Computed values

crystal & case & theory & remark & result \\
\hline
methylated a-SiO2 representing SiOCH, with surface densities of 2.8 nm⁻² for Si-CH3 and 1.4 nm⁻² for OH & reaction O-H* + Ta(NtBu)(NMe2)3 → O-Ta(NHtBu)(NMe2)3* (Ta(NtBu)(NMe2)3 = (tert-butylimido)tris(dimethylamido)tantalum), surface cell area 1.45 nm², p = 10 Pa & transition-state theory on r2SCAN+rVV10 & this method missed its lab check on sticking probabilities; one patch of a glass that a learned potential made; the slab may have a lower form; with estimated vibrations & log10 of the prefactor of the reaction from the adsorbed state in s⁻¹ at 250 °C 13.1; log10 of the rate constant from the adsorbed state in s⁻¹ at 250 °C 10.4 \\
bare Cu(111) & reaction [CH3S]* + Hf(NMe2)4 → NMe2* + [CH3S]Hf(NMe2)3 (Hf(NMe2)4 = tetrakis(dimethylamido)hafnium) at a full inhibitor layer of methanethiol (bound by MeSH → CH3S* + ½ H2; 6.1 per nm²), 1.48 nm² cell, gas at 10 Pa & transition-state theory on r2SCAN+rVV10 & not checked against measurements; a lower path may exist; an unconfirmed saddle; with estimated vibrations & log10 of the prefactor of the reaction from the adsorbed state in s⁻¹ at 250 °C 9.9; log10 of the rate constant from the adsorbed state in s⁻¹ at 250 °C -11.4 \\
amorphous Al2O3 with 7.2 OH per nm² & reaction O-H* + WF6 → O-WF5* + HF at a full inhibitor layer of aniline (bound by aniline + OH* → C6H6N* + H2O; 4.5 per nm²), 1.11 nm² cell, gas at 10 Pa & transition-state theory on r2SCAN+rVV10 & not checked against measurements; a higher saddle may lie on the way; an unconfirmed saddle; one patch of a glass that a learned potential made; the slab has a lower form; with estimated vibrations & log10 of the prefactor of the reaction from the adsorbed state in s⁻¹ at 400 °C 11.0; log10 of the rate constant from the adsorbed state in s⁻¹ at 400 °C -6.1 \\
non-crystalline HfO2 with 6.7 surface OH groups per square nanometer & reaction O-H* + Hf(MeCp)2Me2 → O-Hf(MeCp)Me2* + MeCpH (Hf(MeCp)2Me2 = dimethylbis(methylcyclopentadienyl)hafnium), surface cell area 1.19 nm², p = 10 Pa & transition-state theory on r2SCAN+rVV10 & this method missed its lab check on sticking probabilities; a lower path may exist; crowded by its periodic images; one patch of a glass that a learned potential made; with estimated vibrations & log10 of the prefactor of the reaction from the adsorbed state in s⁻¹ at 250 °C 11.6; log10 of the rate constant from the adsorbed state in s⁻¹ at 250 °C -0.9 \\